Computed values

r2SCAN with HSE06 band edges run on zircon-type ZrSiO4, Al interstitial (remark: a lower state may be missing; a further charge may be stable) finished: highest stable charge = 3 e, lowest stable charge = 0.00 e
rev-vdW-DF2 run on the reaction HCOOH* → HCO* + OH* on Mo(110) precovered with 4.5 N(CH3)2 per nm², 1.12 nm² cell (remark: this method missed its lab check on clean surfaces' barriers; the layer rearranges into a higher form than its reference, and a lower one may exist; any barrier to entering the layer is left out) finished: energy of the transition state relative to the gas-phase reactant = -0.49 eV
optB88-vdW//rev-vdW-DF2 run on breakdown of CHCCHCHCHC already adsorbed on N/Ti-terminated TiN(100) into CHCCH* and CHCHC* (remark: the same calculation in rev-vdW-DF2 missed its lab check) finished: activation barrier from the adsorbed reactant = 1.50 eV
r2SCAN meta-GGA run on hexagonal TiB2 [P6/mmm, #191], vacancy-assisted K migration, on Ti's site, paired with a vacancy of Ti, rich limits set by the pure elements or spontaneous vacancies, ignoring other compounds (remark: this method missed its lab check; may not be converged with the cell's size; diffusion in real samples may be far faster) finished: activation energy of diffusion with equilibrium vacancies (Ti-rich) = 10.56 eV, activation energy of diffusion with equilibrium vacancies (B-rich) = 7.19 eV
ωB97M(2) with measured sublimation enthalpies and rev-vdW-DF2's formation energy of the solid run on the reaction Ni(dmap)2(g) + 4 SiH3Cl(g) → NiSi2(s) + Hdmap(g) + CH3N(CH3)CH2C(CH3)O(g) + 2 SiH2Cl2(g) + 4 H2(g), Hdmap: 1-dimethylamino-2-propanol, dmap: 1-dimethylamino-2-propoxide (remark: the same calculation in ωB97M-V missed its lab check) finished: reaction enthalpy at 298 K = -0.70 eV
r2SCAN ΔSCF on r2SCAN+rVV10 geometries run on bare (111)-oriented copper surface, Si atom (bonded to 3 O and C) of intact adsorbed (3-aminopropyl)triethoxysilane, coverage 0.67 per nm² (remark: not checked against measurements) finished: initial-state part of the Si 2p3/2 shift (relative to Si bonded to 3 O and C in gaseous APTES, after adding the adsorbate-free surface's work function) = 1.29 eV
r2SCAN ΔSCF on r2SCAN+rVV10 geometries run on bare (111)-oriented palladium surface, Si atom (in H6NSi3; bonded to 2 H and N, and to 3 Pd of the surface; one of 3 alike) of reacted trisilylamine (split into H6NSi3 (on Pd) and 3 × H (on Pd)), coverage 0.95 per nm² (remark: not checked against measurements; other products may be lower) finished: core-level Si 2p3/2 binding-energy shift (relative to Si bonded to 3 H and N in gaseous SiH3(NSi2H6), after adding the adsorbate-free surface's work function) = -1.72 eV, initial-state part of the Si 2p3/2 shift (relative to Si bonded to 3 H and N in gaseous SiH3(NSi2H6), after adding the adsorbate-free surface's work function) = 1.52 eV, final-state (screening) part of the Si 2p3/2 shift (relative to Si bonded to 3 H and N in gaseous SiH3(NSi2H6), after adding the adsorbate-free surface's work function) = -3.24 eV
PBEsol ΔSCF on HSE06 geometries run on SiO2/Si(110) interface, Si atom (bonded to 3 O at 1.58 to 1.62 Å and 1 Cl at 2.01 Å; bonded to the added Cl; 4.2 Å into the amorphous SiO2 from the interface) at a Si dangling bond (backed by three O) with added Cl (charge 0; 4.6 Å into the amorphous SiO2 from the interface) in a stack (remark: atoms' shifts narrowly missed their lab check; one small model of the interface; the frozen core made Si's shifts 12% too large in test molecules) finished: core-level Si 2p binding-energy shift (relative to the same atom without the defect) = 0.49 eV, initial-state part of the Si 2p shift (relative to the same atom without the defect) = 0.65 eV, final-state (screening) part of the Si 2p shift (relative to the same atom without the defect) = -0.16 eV